{"formula": "trigonal MoTaCS", "sg": "P3m1", "xc": "AM05", "calculated bandgap [eV]": 0.00}
{"formula": "rock-salt CaO", "xc": "GW (G0W0@PBE)", "calculated bandgap [eV]": 5.90, "expt.": "band gap = 6.9 eV (rocksalt)"}
{"formula": "rhombohedral Al3Ba3SiGe2H3", "sg": "R3", "xc": "r2SCAN+D3(BJ)", "calculated bandgap [eV]": 0.94}
{"formula": "tetragonal ordered AlP0.5As0.5", "sg": "P-4m2", "case": "under biaxial strain of -1% in the (001) plane", "xc": "HSE06@PBE", "calculated bandgap [eV]": 1.82}
{"formula": "tetragonal ordered Ge0.5Si0.5C", "sg": "P-4m2", "case": "[001] axis strained uniaxially by -0.5%", "xc": "vdW-DF-cx", "calculated bandgap [eV]": 1.47}
{"formula": "cubic AgY", "sg": "Pm-3m", "case": "with the lattice vectors of YIn", "xc": "GGA-PBEsol", "calculated bandgap [eV]": 0.00, "expt.": "unstrained AgY (B2 (CsCl type), Pm-3m): band gap = 0 eV (a metal, no gap)"}
{"formula": "tetragonal PtIrSi2", "sg": "P4/mmm", "case": "with the lattice vectors of IrPtAl2", "xc": "LDA", "calculated bandgap [eV]": 0.00}
{"formula": "GaBP2", "sg": "P-4m2", "xc": "GGA-PBE", "calculated bandgap [eV]": 0.35}
{"formula": "CuAu-ordered Al0.5Ga0.5As", "sg": "P-4m2", "xc": "HSE06@PBE", "calculated bandgap [eV]": 1.79}
{"formula": "cubic BiCoZr", "sg": "F-43m", "xc": "LDA", "calculated bandgap [eV]": 1.01}
{"formula": "cubic ZnSe", "xc": "rSCAN", "calculated bandgap [eV]": 1.87, "expt.": "band gap = 2.7 eV (bulk)"}
{"formula": "tetragonal SrC2", "case": "[110] axis strained uniaxially by +1%", "xc": "GGA-PBEsol", "calculated bandgap [eV]": 1.42}